According to BEEF-vdW, W6PtAl (Pm-3) has a DOS within ~0.4 eV of EF of 0.526 states/eV per atom.
At the GGA-PBEsol level, a neutral vacancy on the niobium sublattice (6-fold site) in a sheet of Nb2CSSe (periodic cell with 35 atoms) shows a DOS within ~0.4 eV of EF of 0.338 states/eV per atom.
According to TM, a neutral Ag vacancy in Mg4RhPd2Ag (R-3m) (32-atom cell) has a DOS within ~0.4 eV of EF of 0.407 states/eV per atom.
According to r²SCAN, nitrogen incorporated on the oxygen sublattice (site 4 of 4) in MgTi2O4 (R3m) (1 out of 16) has a DOS within ~0.4 eV of EF of 0.426 states/eV per atom.
According to rVV10+SOC, a neutral vacancy on the hafnium sublattice in HfPd5Zn (P4/mmm) (periodic cell with 28 atoms) has a DOS within ~0.4 eV of EF of 0.756 states/eV per atom.
According to r2SCAN+rVV10, nickel incorporated on the platinum sublattice (site 1 of 4) in Pt9Zn2Sn (P4/mmm) (1 out of 18) has a DOS within ~0.4 eV of EF of 0.685 states/eV per atom.
According to HSE, the neutral hydrogen interstitial in La2Ru5Si4 (Fmmm) (periodic cell with 33 atoms) (remark: doubtful: the average over energy may be far from the value at the Fermi level itself, and can even change the other way) has a DOS within ~0.4 eV of EF of 0.185 states/eV per atom.
At the r²SCAN level, arsenic incorporated on the nitrogen sublattice in Ti3GeN2 (P63/mmc) (1 out of 16) shows a DOS within ~0.4 eV of EF of 0.468 states/eV per atom.
At the r²SCAN level, silicon incorporated on the germanium sublattice (next to 4 Ge and 4 Zr) in ZrAuGe2 (P4/nmm) (1 out of 16) shows a DOS within ~0.4 eV of EF of 0.416 states/eV per atom.
According to HSE, Hf3Zr2C2N3 (Cm) has a DOS within ~0.4 eV of EF of 0.204 states/eV per atom.
At the rVV10 level, Nb2MoVS8 (Pmm2) shows a DOS within ~0.4 eV of EF of 0.479 states/eV per atom, a spin polarization near the Fermi level of -14.29 %, a GH of 25.86 GPa, an isotropic Young's modulus in the Voigt–Reuss–Hill (VRH) scheme of 66.54 GPa, a max. atomic spin moment ms of 1.022 Bohr magnetons and a νH of 0.287.
At the GGA-PBEsol level, Li2NiIn (F-43m) shows a DOS within ~0.4 eV of EF of 0.459 states/eV per atom.
At the LDA level, titanium incorporated on the calcium sublattice (20-fold site) in CaNi2Ga (C2/m) (1 out of 9) shows a DOS within ~0.4 eV of EF of 0.644 states/eV per atom, a total spin moment per cell of 0.000 Bohr magnetons and a max. atomic spin moment ms of 0.000 Bohr magnetons.
At the GGA-PBEsol level, Pt2Sn3 (R-3c) shows a DOS within ~0.4 eV of EF of 0.420 states/eV per atom.
At the HSE level, Mn substituting for Cu in HfPt6Cu (P4/mmm) (1 in 4) shows a DOS within ~0.4 eV of EF of 0.587 states/eV per atom, a spin polarization near the Fermi level of 0.43 % and a max. atomic spin moment ms of 4.432 Bohr magnetons.
According to rVV10, magnesium incorporated on the titanium sublattice in 1T-TiSe2 (P-3m1) (1 out of 9) has a DOS within ~0.4 eV of EF of 0.318 states/eV per atom.
According to r2SCAN+SOC, a neutral vacancy on the indium sublattice in ZrInSn (Cmcm) (periodic cell with 36 atoms) has a DOS within ~0.4 eV of EF of 0.460 states/eV per atom.
According to LDA, substitutional bismuth in bcc Na (1 out of 32) (remark: doubtful: the k-mesh, or the interpolation on it, may be too coarse) has a DOS within ~0.4 eV of EF of 0.472 states/eV per atom.
At the GGA-PBEsol level, hafnium incorporated on the vanadium sublattice in A15 V3Pt (x_Hf = 8.33%) shows a DOS within ~0.4 eV of EF of 1.155 states/eV per atom.
At the HISS level, mercury incorporated on the gallium sublattice in Cr3GaN (R-3m) (1 out of 7) (remark: doubtful: the cell isn't fully relaxed) shows a DOS within ~0.4 eV of EF of 0.488 states/eV per atom.
At the r²SCAN level, Au2Ag2SnBi (I4mm) shows a DOS within ~0.4 eV of EF of 0.322 states/eV per atom.
At the r²SCAN level, germanium incorporated on the indium sublattice in ordered In0.25Ga0.25Al0.5Sb (P-42m) (1 out of 6) shows a DOS within ~0.4 eV of EF of 0.395 states/eV per atom.
At the LDA level, bismuth incorporated on the aluminum sublattice in NiAs-type AlP (1 out of 24) shows a DOS within ~0.4 eV of EF of 0.203 states/eV per atom.
According to r²SCAN, La2PtAuZn4 (Amm2) has a DOS within ~0.4 eV of EF of 0.539 states/eV per atom.
According to HSE, TiRu3P2 (Pmc21) has a DOS within ~0.4 eV of EF of 0.170 states/eV per atom.
At the r2SCAN+SOC level, Ge substituting for Ga in TiNbMoGa (P4mm) (1 in 8) shows a DOS within ~0.4 eV of EF of 0.487 states/eV per atom.
According to LDA, selenium incorporated on the phosphorus sublattice in La8As3P3N (R-3m) (1 out of 6) has a DOS within ~0.4 eV of EF of 0.555 states/eV per atom.
According to HSE, a neutral vacancy on the fluorine sublattice in KCuF3 (Pm-3m) (periodic cell with 40 atoms) has a DOS within ~0.4 eV of EF of 0.248 states/eV per atom.
At the r²SCAN level, neutral antisite vanadium on the titanium sublattice in TiVFeCo (F-43m) (periodic cell with 32 atoms) (remark: doubtful) shows a DOS within ~0.4 eV of EF of 0.774 states/eV per atom, a spin polarization near the Fermi level of 51.82 %, a total spin moment per cell of 14.98 Bohr magnetons and a max. atomic spin moment ms of 1.713 Bohr magnetons.
At the r²SCAN level, gallium incorporated on the arsenic sublattice in Zr6FeAs2 (P31m) (1 out of 6) shows a DOS within ~0.4 eV of EF of 0.931 states/eV per atom.
According to GGA-PBEsol, a neutral vacancy on the carbon sublattice (site 1 of 5) in ZrTi3CrC5 (R3m) (periodic cell with 40 atoms) (remark: doubtful: the cells may differ in a second way, such as a distortion that only some of them made, so their differences needn't come from the stated change) has a DOS within ~0.4 eV of EF of 0.363 states/eV per atom.
At the r²SCAN level, a neutral vacancy on the molybdenum sublattice in ordered W2.5Mo0.5Al (P-4m2) (periodic cell with 32 atoms) shows a DOS within ~0.4 eV of EF of 0.445 states/eV per atom.